DFT results

| compound | space group | functional | remark | formation energy [eV atom⁻¹] |
|---|---|---|---|---|
| ordered Hf0.75Zr0.25SnS4 | P2/m, #10 | rSCAN | doubtful: it includes the strain energy of another functional's geometry | -1.11 |
| HfZrNiP | P2_1/m, #11 | GGA-PBE | - | -1.00 |
| GeSi4C | P3m1, #156 | GGA-PBEsol | - | 0.29 |
| YZrCo6B4 | P6/mmm, #191 | WC | doubtful: it includes the strain energy of another functional's geometry | -0.60 |
| Hf4SeS3Te4 | P3m1 | LDA | doubtful: it includes the strain energy of another functional's geometry | -1.20 |
| HfTi5N6 | P2/m, #10 | LDA | doubtful: it includes the strain energy of another functional's geometry | -2.45 |
| Zn3Al2S6 | R3, #146 | r²SCAN | - | -1.11 |
| ordered Cs2Sn0.5Ge0.5I0.5Cl5.5 | Cm, #8 | GGA-PBEsol | - | -1.51 |